DFT results

Cu (Fm-3m, #225), substitutional Ca (Ca_Cu) by r²SCAN -> net Bader charge of calcium 1.20 e, magnetic moment on the Ca atom 0 μ_B, defect relaxation volume 14.7 Å3, minimum Ca-Cu distance 2.67 Å
one Ca atom on free-standing monolayer 1T-PtS2 with one S vacancy in the upper face, where it lands from above by r2SCAN+rVV10 -> Ca Bader charge 1.51 e, site-projected moment of Ca (Hirshfeld scheme) 0.13 μ_B, spin moment of the whole cell (N↑ − N↓) 2 μ_B, minimum Ca–Pt distance 2.85 Å
Ir (Fm-3m, #225), cleavage along a (111) plane doped with Ca at Ir sites, 3.91 Ca atoms/nm² (1 per 4 primitive in-plane cells), charge-neutral supercell, cleavage plane between atomic layers 2.22 Å apart, Ca in the crystal prior to cleavage by r²SCAN -> net Bader charge of calcium 1.21 e, minimum Ca-Ir distance 2.718 Å, length increase ΔL perpendicular to the sheet 0.15 Å
Pd2Si (P-62m), Ca on Pd's site, the lowest of the inequivalent sites by r²SCAN -> net Bader charge of calcium 1.34 e, magnetic moment on the Ca atom 0 μ_B, defect relaxation volume 10.4 Å3, minimum Ca-Pd distance 2.81 Å, minimum Ca-Si distance 2.90 Å
wurtzite AlN (P63mc), Ca on Al's site next to Zr on Al's site, charge 0, atom: Ca with 4 N at 2.19 to 2.23 Å, part of the defect by r²SCAN -> ground-state Bader charge of Ca 1.39 e
Ca single atom on free-standing 1L 1H-MoS2 with three S column vacancies about one ring, relaxed adsorption geometry by r2SCAN+rVV10 -> Ca Bader charge 1.50 e, site-projected moment of Ca (Hirshfeld scheme) 0.00 μ_B, spin moment of the whole cell (N↑ − N↓) 0.0 μ_B, minimum Ca–S distance 2.88 Å, minimum Ca–Mo distance 3.04 Å
one Ca atom on free-standing monolayer 1T-SnS2 with one S vacancy in the upper face, where it lands from below by r2SCAN+rVV10 -> Ca Bader charge 1.53 e, site-projected moment of Ca (Hirshfeld scheme) 0.00 μ_B, spin moment of the whole cell (N↑ − N↓) 0.0 μ_B, minimum Ca–S distance 2.57 Å
Nb4N3 (I4/mmm, #139), Ca-on-Nb substitution (Ca_Nb), most favorable crystallographically distinct site by r²SCAN -> net Bader charge of calcium 1.29 e, magnetic moment on the Ca atom 0 μ_B, defect relaxation volume 4.7 Å3, minimum Ca-N distance 2.28 Å
calcium interstitial in amorphous HfO2, charge: +2, configurational average over supercells by r²SCAN (remark: a learned potential made the glass) -> Q_Bader(Ca) at the initial minimum of the migration path 1.60 e, initial-state total magnetic moment for migration 0.0 μ_B, d_min(Ca–X), X = any atom, migration initial state 2.25 Å, strain energy of the glass in the initial state of migration 2.35 eV
C-type Y2O3, Ca–vacancy complex (Ca_Y–V_O), charge -1, on the Y site with 6 O at 2.28 Å, atom: Ca with 5 O at 2.33 to 2.37 Å, part of the defect by r²SCAN (remark: leaves out electrons in basins with no nucleus) -> ground-state Bader charge of Ca 1.50 e
Nb2N (P-31m, #162), vacancy-mediated Ca diffusion, replacing niobium, with a niobium-site vacancy as its partner by r²SCAN -> QTAIM charge of Ca in the ground-state configuration 1.21 e, local magnetic moment on Ca in the most stable configuration 0 μ_B, defect-induced volume change upon relaxation, lowest-energy state 0.6 Å3, d_min(Ca-N) in the lowest-energy configuration 2.28 Å